r2SCAN gives Al3Ca8 (space group #2) a Drude plasma frequency of 1.72 eV, an rms band velocity at the Fermi level of 3.24 ×10⁵ m/s, a bulk resistivity × electron mean free path of 57.1 ×10⁻¹⁶ Ω m², a ħω_p,min of 1.65 eV, a maximum plasma energy ħω_p of 1.78 eV and a resistivity × MFP along the best axis of 51.7 ×10⁻¹⁶ Ω m². r2SCAN gives RuMnSi2 (space group #123) a Drude plasma frequency of 6.00 eV, an rms band velocity at the Fermi level of 6.19 ×10⁵ m/s, a bulk resistivity × electron mean free path of 9.46 ×10⁻¹⁶ Ω m², a ħω_p,min of 5.43 eV, a maximum plasma energy ħω_p of 6.26 eV and a resistivity × MFP along the best axis of 9.13 ×10⁻¹⁶ Ω m². r2SCAN predicts that AuPd2Ca3 (space group #123) has a Drude plasma frequency of 5.05 eV, an rms band velocity at the Fermi level of 7.90 ×10⁵ m/s, a bulk resistivity × electron mean free path of 17.5 ×10⁻¹⁶ Ω m², a ħω_p,min of 4.79 eV, a maximum plasma energy ħω_p of 5.17 eV and a resistivity × MFP along the best axis of 16.0 ×10⁻¹⁶ Ω m². r2SCAN predicts that Sr3AlGe3 (space group C2/m) has a Drude plasma frequency of 1.51 eV, an rms band velocity at the Fermi level of 3.25 ×10⁵ m/s, a bulk resistivity × electron mean free path of 74.2 ×10⁻¹⁶ Ω m², a ħω_p,min of 1.15 eV, a maximum plasma energy ħω_p of 1.97 eV and a resistivity × MFP along the best axis of 45.4 ×10⁻¹⁶ Ω m². r2SCAN gives Sn2Pt9Mn (space group #123) a Drude plasma frequency of 3.28 eV, an rms band velocity at the Fermi level of 3.26 ×10⁵ m/s, a bulk resistivity × electron mean free path of 16.4 ×10⁻¹⁶ Ω m², a ħω_p,min of 2.64 eV, a maximum plasma energy ħω_p of 3.56 eV and a resistivity × MFP along the best axis of 14.4 ×10⁻¹⁶ Ω m². r2SCAN predicts that AuCu2Pt3 (space group #70) has a Drude plasma frequency of 3.46 eV, an rms band velocity at the Fermi level of 3.89 ×10⁵ m/s, a bulk resistivity × electron mean free path of 18.9 ×10⁻¹⁶ Ω m², a ħω_p,min of 3.24 eV, a maximum plasma energy ħω_p of 3.69 eV and a resistivity × MFP along the best axis of 17.7 ×10⁻¹⁶ Ω m². r2SCAN predicts that Rh4TaMg3 (space group #47) has a Drude plasma frequency of 3.85 eV, an rms band velocity at the Fermi level of 4.97 ×10⁵ m/s, a bulk resistivity × electron mean free path of 17.9 ×10⁻¹⁶ Ω m², a ħω_p,min of 3.40 eV, a maximum plasma energy ħω_p of 4.13 eV and a resistivity × MFP along the best axis of 15.7 ×10⁻¹⁶ Ω m². r2SCAN predicts that InZn2Au4Mg (space group #166) has a Drude plasma frequency of 8.20 eV, an rms band velocity at the Fermi level of 13.3 ×10⁵ m/s, a bulk resistivity × electron mean free path of 10.0 ×10⁻¹⁶ Ω m², a ħω_p,min of 7.90 eV, a maximum plasma energy ħω_p of 8.34 eV and a resistivity × MFP along the best axis of 9.70 ×10⁻¹⁶ Ω m². r2SCAN predicts that Zn5Pd6V (space group #65) has a Drude plasma frequency of 3.13 eV, an rms band velocity at the Fermi level of 4.07 ×10⁵ m/s, a bulk resistivity × electron mean free path of 22.3 ×10⁻¹⁶ Ω m², a ħω_p,min of 2.57 eV, a maximum plasma energy ħω_p of 3.60 eV and a resistivity × MFP along the best axis of 16.9 ×10⁻¹⁶ Ω m². r2SCAN predicts that Zr6MoIn5 (space group P2/m) has a Drude plasma frequency of 2.45 eV, an rms band velocity at the Fermi level of 2.60 ×10⁵ m/s, a bulk resistivity × electron mean free path of 22.9 ×10⁻¹⁶ Ω m², a ħω_p,min of 2.29 eV, a maximum plasma energy ħω_p of 2.54 eV and a resistivity × MFP along the best axis of 20.5 ×10⁻¹⁶ Ω m². r2SCAN predicts that Pd5ScSi (space group #123) has a Drude plasma frequency of 3.82 eV, an rms band velocity at the Fermi level of 7.54 ×10⁵ m/s, a bulk resistivity × electron mean free path of 26.2 ×10⁻¹⁶ Ω m², a ħω_p,min of 3.50 eV, a maximum plasma energy ħω_p of 3.98 eV and a resistivity × MFP along the best axis of 24.5 ×10⁻¹⁶ Ω m². r2SCAN gives CuPd2Rh (space group #123) a Drude plasma frequency of 6.20 eV, an rms band velocity at the Fermi level of 6.15 ×10⁵ m/s, a bulk resistivity × electron mean free path of 9.34 ×10⁻¹⁶ Ω m², a ħω_p,min of 5.64 eV, a maximum plasma energy ħω_p of 6.46 eV and a resistivity × MFP along the best axis of 8.20 ×10⁻¹⁶ Ω m². r2SCAN predicts that InTaNi2 (space group #123) has a Drude plasma frequency of 4.58 eV, an rms band velocity at the Fermi level of 5.42 ×10⁵ m/s, a bulk resistivity × electron mean free path of 13.4 ×10⁻¹⁶ Ω m², a ħω_p,min of 4.29 eV, a maximum plasma energy ħω_p of 5.12 eV and a resistivity × MFP along the best axis of 11.1 ×10⁻¹⁶ Ω m². r²SCAN+rVV10 gives Sc2K2Sb2S (space group #139) a Drude plasma frequency of 1.44 eV, an rms band velocity at the Fermi level of 3.68 ×10⁵ m/s, a bulk resistivity × electron mean free path of 91.0 ×10⁻¹⁶ Ω m², a ħω_p,min of 1.29 eV, a maximum plasma energy ħω_p of 1.51 eV and a resistivity × MFP along the best axis of 87.2 ×10⁻¹⁶ Ω m². r2SCAN predicts that Ga5CuLa (space group #123) has a Drude plasma frequency of 5.83 eV, an rms band velocity at the Fermi level of 7.79 ×10⁵ m/s, a bulk resistivity × electron mean free path of 12.5 ×10⁻¹⁶ Ω m², a ħω_p,min of 5.16 eV, a maximum plasma energy ħω_p of 6.14 eV and a resistivity × MFP along the best axis of 11.5 ×10⁻¹⁶ Ω m². r2SCAN gives DyCuSn (space group P63/mmc) a Drude plasma frequency of 3.14 eV, an rms band velocity at the Fermi level of 5.53 ×10⁵ m/s, a bulk resistivity × electron mean free path of 29.4 ×10⁻¹⁶ Ω m², a ħω_p,min of 2.19 eV, a maximum plasma energy ħω_p of 3.52 eV and a resistivity × MFP along the best axis of 25.1 ×10⁻¹⁶ Ω m².